We ran GGA-PBEsol on a slab cut parallel to the (001) plane of Zr₂Sc₂N₃ (roughly 11 angstroms thick, using the ordered phase's crystallographic axes, outermost zirconium atoms replaced by titanium) and found that its vacuum work function is 3.41 eV. When NiTa₃ (space group Pm3̄n) is calculated with PET-OMat-S (machine-learned potential), the E_form is -0.07 eV atom⁻¹. We ran r²SCAN+D3(BJ)-ATM+SOC on the (112̄0) surface of ZnIrLa (space group P6̄m2) (film thickness 8.6 Å) and found that its DOS within ~0.2 eV of E_F is 0.479 states/eV per atom. We ran HSE06 on an Al dopant on a Zn site (Al_Zn) (site 3 of 3) in Zn₃Cd₂Mg₃O₈ (space group Pm) (substituted fraction x = 1/6) (remark: doubtful: it includes the strain energy of another functional's geometry) and found that its substitution energy is -3.07 eV. When Zn₂HgCdTe₄ (space group I4̄) is calculated with HSE06, the electron effective mass is 0.09 m_0. When Mg3Ag4Al (space group R-3m) is calculated with SOGGA, the DOS within ~0.4 eV of E_F is 0.265 states/eV per atom. When Mg substituting for Zn (site 2 of 2) in Pd12Zn3Bi (space group P4/mmm) (1 in 6) is calculated with r²SCAN, the DOS within ~0.4 eV of E_F is 0.727 states/eV per atom. When a neutral S vacancy (V_S) (site 1 of 3) in SnPb₃S₄ (space group Pmn2₁) (32-atom simulation cell) is calculated with HSE06, the mean radial shift ⟨Δr⟩ of the defect's first neighbours (negative if inward) is -0.110 Å and the largest displacement magnitude among host-lattice atoms is 0.409 Å. When Ba2CuZn (space group Amm2) is calculated with LDA, the calculated E_gap is 0.00 eV. We ran HSE06 on Sn₃PbS₄ (space group Pm) and found that its calculated largest energy gap near the Fermi level is 0.946 eV and its calculated electronic gap between occupied and empty levels is 0.946 eV. We ran HSE06 on Ga₂InScO₆ (space group Cm) and found that its lattice parameter a is 12.73 Å, its lattice parameter b is 3.196 Å and its unit-cell edge length c is 6.059 Å. When a neutral S vacancy (6-fold site) in BaLaAgS3 (space group P21/m) (24-atom cell, from the pure elements) is calculated with r²SCAN, the defect formation enthalpy ΔH_f is 3.70 eV. We ran HSE06 on a neutral Pt antisite on the La site (Pt_La) in NiPt₃La₂Si₄ (space group P4̄m2) (30-atom simulation cell) and found that its DOS within ~0.4 eV of E_F is 0.369 states/eV per atom. When L12 Al₃Ti (space group Pm3̄m) is calculated with LDA (remark: doubtful: it includes the strain energy of another functional's geometry), the E_form is -0.40 eV atom⁻¹. Measurements on Al3Ti (I4/mmm) find a formation enthalpy of -34 kcal/mol. When a neutral H interstitial in CdZn4S5 (space group Cm) (30-atom cell, from the pure elements) is calculated with PET-OMat-S (machine-learned potential), the defect formation enthalpy ΔH_f is 1.54 eV. When a neutral O vacancy (Vac_O) (next to 1 Ti and 2 V) in VTiO₄ (space group Pnc2) (24-atom supercell, referenced to the pure elements) is calculated with GGA-PBEsol, the defect formation enthalpy ΔH_f is 4.26 eV.